crystal; space group; case; theory; computed band gap [eV]
LaSc5O9; Cm; -2.4% strain along [010], no Poisson relaxation; r²SCAN; 3.54
GaAl3N3As; Cm; 8 GPa; MVS; 0.00